DFT results

Mo₃WS₄Te₄ [Pm, no. 6], +0.5% biaxial strain in the (001) plane | r2SCAN+D3(BJ) | density of states within about 0.4 eV of the Fermi level: 0.296 states/eV per atom | energy relative to the unstrained cell: 0.685 meV/atom | mean in-plane stress, positive in tension: 0.962 GPa
cobalt germanide CoGe₂ [Cmce, no. 64], +1% biaxial strain in the (001) plane | PBEsol | density of states within about 0.4 eV of the Fermi level: 0.420 states/eV per atom | energy relative to the unstrained cell: 2.445 meV/atom | mean in-plane stress, positive in tension: 2.795 GPa
NbVO4 [Pmn21] | r2SCAN+rVV10 | density of states within about 0.4 eV of the Fermi level: 0.365 states/eV per atom | spin polarisation near the Fermi level: 80.81 % | largest spin moment on one atom: 1.747 μB
intermetallic TiTaNbRu₃ [Pmm2, no. 25], at 2 GPa | r2SCAN | density of states within about 0.4 eV of the Fermi level: 0.732 states/eV per atom
WSi₂C₃ [P3m1, no. 156] | RPBE (remark: doubtful: the average over energy may be far from the value at the Fermi level itself, and can even change the other way) | density of states within about 0.4 eV of the Fermi level: 0.300 states/eV per atom
CoNi4Si10 [Immm], +2% biaxial strain in the (010) plane, other dimensions held | PBEsol (remark: doubtful: the average over energy may be far from the value at the Fermi level itself, and can even change the other way) | density of states within about 0.4 eV of the Fermi level: 0.240 states/eV per atom
Mo₂Zr₂C₃Si [P6₃mc, no. 186], +1.5% uniaxial strain along [1-100], other dimensions held | PBEsol | density of states within about 0.4 eV of the Fermi level: 0.377 states/eV per atom | energy relative to the unstrained cell: 3.549 meV/atom | uniaxial stress, positive in tension: 5.908 GPa
molybdenum ruthenium iridium oxide MoRu₂IrO₈ [Imm2, no. 44], at 10 GPa | PBE | density of states within about 0.4 eV of the Fermi level: 0.437 states/eV per atom